Simulation summary

PBEsol on rescaled r²SCAN geometries predicts that an excess oxygen atom in a-Ti35Si22N43 (averaged over structural models, ZPE neglected) (remark: not checked against measurements; a site's energy may be too low, if the glass itself settled; a most stable site has a host atom moved to another place, and a lower one may have been missed; a learned potential made the glass) has a solution energy at the most stable site (per atom, from triplet O2 gas) of -4.04 eV.
DFT (r2SCAN) predicts that an extra F atom in amorphous W2N (in one cell, at the most stable site, with nearby atoms W 2.22, W 2.26, N 2.42, N 2.47, N 2.52, W 2.58 Å away, without zero-point energy) (remark: not checked against measurements; the glass itself settled at a site, which makes this unsure; a most stable site has a host atom moved to another place, and a lower one may have been missed; a learned potential made the glass) has a solution energy at the most stable site (per atom, from F2 gas) of -3.06 eV.
RPBE on rescaled r²SCAN geometries gives an excess fluorine atom in a-TiN (averaged over structural models, ZPE neglected) (remark: not checked against measurements; a cell of the glass isn't fully settled; a most stable site has a host atom moved to another place, and a lower one may have been missed; a learned potential made the glass) a solution energy at the most stable site (per atom, from F2 gas) of -3.81 eV.
PBEsol on rescaled r²SCAN geometries predicts that an excess oxygen atom in a-Ti35Al15N50 (in one cell, at the most stable site, with nearby atoms Al 1.80, Al 1.89, Al 1.92, Ti 2.23 Å away, without zero-point energy) (remark: not checked against measurements; a learned potential made the glass) has a solution energy at the most stable site (per atom, from triplet O2 gas) of -5.17 eV.
DFT (r2SCAN) predicts that an excess chlorine atom in a-WN (in one cell, at the most stable site, with nearby atoms W 2.44, W 2.47, W 2.48, N 2.63, N 2.70, N 2.79, W 3.00 Å away, without zero-point energy) (remark: not checked against measurements; a most stable site has a host atom moved to another place, and a lower one may have been missed; a learned potential made the glass) has a solution energy at the most stable site (per atom, from Cl2 gas) of 0.26 eV.
RPBE on rescaled r²SCAN geometries predicts that an excess oxygen atom in a-Ir45Ta55 (in one cell, at the most stable site, with nearby atoms Ta 2.10, Ta 2.12, Ta 2.12, Ta 2.29, Ta 2.34 Å away, without zero-point energy) (remark: not checked against measurements; a learned potential made the glass) has a solution energy at the most stable site (per atom, from triplet O2 gas) of -3.26 eV.
PBEsol on rescaled r²SCAN geometries gives an excess hydrogen atom in a-W2N (1 cell, minimum-energy site, neighbor distances d(N) = 1.02, 2.17, 2.42 Å, excl. ZPE) (remark: not checked against measurements; the glass itself settled at a site, which makes this unsure; a learned potential made the glass) a solution energy at the most stable site (per atom, from H2 gas) of -0.71 eV.
PBEsol on rescaled r²SCAN geometries gives an excess chlorine atom in a-MoN (averaged over structural models, ZPE neglected) (remark: not checked against measurements; a site's energy may be too low, if the glass itself settled; a most stable site has a host atom moved to another place, and a lower one may have been missed; the glass itself settled at a site, which makes this unsure; a learned potential made the glass) a solution energy at the most stable site (per atom, from Cl2 gas) of -1.03 eV.
PBEsol on rescaled r²SCAN geometries gives an excess hydrogen atom in a-Mo2C (averaged over structural models, ZPE neglected) (remark: not checked against measurements; a learned potential made the glass) a solution energy at the most stable site (per atom, from H2 gas) of -0.30 eV.
DFT (r2SCAN) predicts that an extra O atom in amorphous Ta50C25N25 (in one cell, at the most stable site, with nearby atoms Ta 1.98, Ta 1.99, Ta 2.17 Å away, without zero-point energy) (remark: not checked against measurements; a learned potential made the glass) has a solution energy at the most stable site (per atom, from triplet O2 gas) of -3.66 eV.
DFT (r2SCAN) predicts that an excess nitrogen atom in a-Ru50Ta50 (averaged over structural models, ZPE neglected) (remark: not checked against measurements; a learned potential made the glass) has a solution energy at the most stable site (per atom, from N2 gas) of -2.02 eV.
PBEsol on rescaled r²SCAN geometries predicts that an extra O atom in amorphous Ta36Si14N50 (in one cell, at the most stable site, with nearby atoms Si 1.73, Ta 2.00, Ta 2.64 Å away, without zero-point energy) (remark: not checked against measurements; a learned potential made the glass) has a solution energy at the most stable site (per atom, from triplet O2 gas) of -3.96 eV.
PBEsol on rescaled r²SCAN geometries gives an extra O atom in amorphous Ta4N5 (in one cell, at the most stable site, with nearby atoms Ta 2.09, Ta 2.10, Ta 2.19 Å away, without zero-point energy) (remark: not checked against measurements; a learned potential made the glass) a solution energy at the most stable site (per atom, from triplet O2 gas) of -3.93 eV.
DFT (r2SCAN) predicts that an excess fluorine atom in a-Ti37Al27C36 (single cell, lowest-energy site, Ti neighbors at 2.06, 2.16, 2.22 and 2.31 Å, no ZPE) (remark: not checked against measurements; the glass itself settled at a site, which makes this unsure; a site's energy may be too low, if the glass itself settled; a most stable site has a host atom moved to another place, and a lower one may have been missed; a learned potential made the glass) has a solution energy at the most stable site (per atom, from F2 gas) of -3.61 eV.
PBEsol on rescaled r²SCAN geometries gives an excess hydrogen atom in a-Ti42Si8N50 (1 cell, minimum-energy site, neighbor distances d(Ti) = 1.91, 1.94, 2.16 Å, excl. ZPE) (remark: not checked against measurements; a learned potential made the glass) a solution energy at the most stable site (per atom, from H2 gas) of -0.78 eV.
DFT (r2SCAN) predicts that an excess chlorine atom in a-Ti42Si8N50 (in one cell, at the most stable site, with nearby atoms Ti 2.45, Ti 2.47, Ti 2.49, N 2.73, N 2.75, N 2.77, Ti 3.01 Å away, without zero-point energy) (remark: not checked against measurements; a most stable site has a host atom moved to another place, and a lower one may have been missed; a learned potential made the glass) has a solution energy at the most stable site (per atom, from Cl2 gas) of -1.28 eV.